First-principles data

bare Mo(110) versus amorphous SiO2 with 4.1 OH per nm², initial uptake of tricarbonyl(cycloheptatriene)molybdenum after the inhibitor pyridine (100 Pa; a full layer wherever it stays), precursor at 10 Pa / transition-state theory on rev-vdW-DF2//r²SCAN+rVV10 (no better than guessing on published processes) (remark: this method missed its lab check on sticking probabilities; first steps on ideal surfaces, not a film's selectivity; one patch of a glass that a learned potential made; the limits are for a further step that takes 1 s or no time; the slab has a lower form; this approach missed its lab check on selectivity; uptake on Mo(110) is rough; uptake on SiO2 may be too low) / lower limit of log10 of the uptake-rate ratio Mo(110)/SiO2 at 150 °C -34.1 / lower limit of log10 of the uptake-rate ratio Mo(110)/SiO2 at 250 °C -27.9 / lower limit of log10 of the uptake-rate ratio Mo(110)/SiO2 at 350 °C -23.7 / upper estimate of log10 of the uptake rate on Mo(110) relative to SiO2 at 150 °C -32.3 / upper estimate of log10 of the uptake rate on Mo(110) relative to SiO2 at 250 °C -24.1 / upper estimate of log10 of the uptake rate on Mo(110) relative to SiO2 at 350 °C -18.5